Calculated properties

Crystal	Space group	Case	Functional	Remark	Result
amorphous indium-zinc oxide (5:1 In:Zn)	-	Zn atom (bonded to 4 O at 1.93 to 2.08 Å), defect-free, quenched sample 7	r²SCAN with semicore states	such values missed their lab check; a learned potential made the glass	⁶⁷Zn quadrupolar coupling constant C_Q -20.0 MHz
an extra Sn atom in amorphous Si4O5N2	-	charge +2, mean over cells' lowest sites	r²SCAN	this method missed its lab check; a learned potential made the glass	distance between Sn and the closest atom 2.13 Å
GaAl₇N₈	Cm, no. 8	C-on-Al substitution (CAl), an ordered alloy, on the 4b site with 4 N neighbours at a mean 1.89 Å	r²SCAN with HSE06 band edges	a charge may not be stable; an unsure finite-size correction; the host's gap may be too narrow; this method missed its lab check	(-2/-3) defect level above the top of the valence band 5.11 eV; (-2/-3) defect level below the bottom of the conduction band 0.12 eV
alpha-quartz silica	P3₂21, no. 154	vacancy–S complex (VSi–SO), charge -1, spin 1/2, about C1 symmetry, nucleus: O with 1 S at 1.63 Å and 1 Si at 1.65 Å, 1.63 Å from the atom with the most spin	DD-PBE0 on HSE06 geometries	this charge is never the stable one	isotropic hyperfine parameter a for ¹⁷O -5.03 MHz; ¹⁷O anisotropic HFCC A_aniso (A∥ = A_iso + 2A_aniso) -12.5 MHz; C_Q(¹⁷O) -10.3 MHz; spin density integrated over the atom's Voronoi cell 0.062 electrons
amorphous Ga-Zn oxide (Ga:Zn = 2:1)	-	Zn atom (with a share of the trapped electrons; neighbours O at 1.91, 2.00 and 2.35 Å; nearest metal Zn at 2.31 Å; 2.58 Å from the defect) at interstitial H (charge -1; as a hydroxyl; nearest metals Ga at 2.5 Å, Zn at 2.5 Å, Zn at 2.5 Å, Zn at 2.6 Å and Ga at 2.7 Å)	r²SCAN	such values missed their lab check; a learned potential made the glass; metals trap two of the electrons; includes a lasting rearrangement of the glass	⁶⁷Zn quadrupolar coupling constant C_Q 31.7 MHz; EFG tensor asymmetry 0.74
Al(dmap)Cl adsorbed on Al-terminated Ni2Al3(10-11)	-	dmap: 1-dimethylamino-2-propoxide	optB88-vdW//rev-vdW-DF2	the same calculation in rev-vdW-DF2 missed its lab check	formation energy with respect to solid Al and gas-phase CH₄, H₂O, NH₃, HCl and H₂ -0.32 eV
gaseous ZnMe(NCO)	-	name: (isocyanato)(methyl)zinc	binary-encounter-Bethe (BEB) theory on G0W0 levels//ωB97X-D3(BJ)	not checked against measurements	total EI cross section (100 eV) 10.6 Å²; total EI cross section (200 eV) 9.17 Å²; total EI cross section (500 eV) 5.94 Å²; total EI cross section (1000 eV) 3.79 Å²
NH₂O⁻ attack in aqueous solution that breaks the Si–Si bond of SiF-Si at a (111)-type corner of a ten-atom silicon cage passivated with hydrogen	-	3 further explicit waters, etchant at 1 mol/L, associative path	PBE0-D3(BJ)/SMD//B3LYP-D4	this method missed its lab check	ΔG‡ at 25 °C (maximum rise in G from the reactants or any prior minimum) 57.5 kJ mol⁻¹; log10(k_Eyring/s⁻¹) per bond at 25 °C with 1 mol/L etchant 2.7
the aqueous cleavage of the Ga-As bond of Ga(OH)2(H2O)-AsH2 (a cluster model of GaAs) by OH⁻	-	no further explicit waters, etchant at 1 mol/L, hydrolysis	DLPNO-CCSD(T)/CBS//B3LYP-D4 plus ωB97M-V/SMD solvation	this method missed its lab check; the change with temperature is unreliable; the metal has fewer neighbors than in many solids, so may react far more easily than its film; the metal may hold too few waters; with so few waters the barrier may be far off; ωB97M-V's barriers on metals are below measured ones	log10(k_Eyring/s⁻¹) per bond at 80 °C with 1 mol/L etchant -2.0
amorphous indium gallium zinc oxide with an atomic ratio of In:Ga:Zn = 3:1:1	-	In atom (bonded to 5 O; 3.10 Å from the defect) at an O vacancy (charge +2; the missing O was bonded to 2 In, 1 Ga and 1 Zn; nearest metals Zn at 2.3 Å, In at 2.5 Å, In at 2.7 Å, Ga at 2.9 Å and In at 3.1 Å)	r²SCAN	not checked against measurements; a learned potential made the glass; without the cell's charged background, about 0.2 eV higher per unit of positive charge; with the core hole its sign may differ	initial-state In 1s core-level binding energy shift relative to the In average in the defect-free film 0.53 eV; In 1s binding energy shift in the initial-state approximation, relative to the same atom without the defect 0.07 eV
amorphous indium gallium zinc oxide with an atomic ratio of In:Ga:Zn = 3:2:1	-	O atom (bonded to 2 In and 1 Ga at 1.84 to 2.15 Å), defect-free, quenched sample 3	r²SCAN with semicore states	such values missed their lab check; a learned potential made the glass	electric quadrupole coupling constant C_Q of the O-17 nucleus 4.61 MHz
ZrO₂(1̄11) (monoclinic, clean surface)	-	F atom (in F4W; bonded to W, and to Zr of the surface; F-W 1.99 Å, F-surface Zr 2.26 Å) of the adsorbed product of the step WF5* → WF4* + F* (earlier: WF6 dissociates at its bond to F), coverage 0.75 per nm²	PBEsol ΔSCF on r²SCAN+rVV10 geometries	its lab check passed, but had no case like this; the product may have lower forms	binding energy E_b of the fluorine 1s level with respect to the vacuum level of the surface without adsorbates (calibrated to one measured line) 690.71 eV
Ir(111) (clean)	-	band of the Ir-H stretch of IrH bonded to 9 Ir (one mode per cell) at the reacting site after the step OH* → O* + H* (earlier: OH is adsorbed alone), 1.0 nm² cell	rev-vdW-DF2	such values missed their lab check in r2SCAN+rVV10; the product may have lower forms	harmonic vibrational wavenumber ν̃ 2134 1/cm
amorphous indium gallium zinc oxide with an atomic ratio of In:Ga:Zn = 2:1:3	-	Zn atom (bonded to 4 O; 3.21 Å from the defect) at two interstitial H from a split H2 (charge 0; as one H on metal and a hydroxyl; the metals nearest to either H are Zn at 1.7 Å, Zn at 1.8 Å, Zn at 2.2 Å, In at 2.6 Å and In at 2.8 Å)	r²SCAN	not checked against measurements; a learned potential made the glass; with the core hole its sign may differ	initial-state Zn 1s core-level binding energy shift relative to the Zn average in the defect-free film -0.45 eV; Zn 1s binding energy shift in the initial-state approximation, relative to the same atom without the defect 0.01 eV
hexagonal MoTe₂ (2H, P63/mmc) with 12.5% Ta occupancy of the Mo site (1.6×10²¹ Ta atoms/cm³)	-	bulk layered crystal, periodic array of neutral dopants, at the undoped r2SCAN+rVV10 lattice, no spin-orbit coupling	TASK on r²SCAN+rVV10 geometries	not checked against measurements	tantalum character of the conduction band edge 1.9 %; minority-minus-majority spin splitting of the conduction band minimum (CBM) 0.029 eV
homogeneous gas reaction in which RuCl₄ and AlI₃ swap ligands to yield RuCl₃I and AlClI₂	-	-	CCSD(T)//ωB97X-D3(BJ)	not checked against measurements; a ground state's spin is unsure; its basis overbinds saddles with such heavy atoms, so the barrier is probably too low	relative enthalpy ΔH of the singlet TS in step 2 of 2 at 298 K (separated reactants as zero) -94.2 kJ mol⁻¹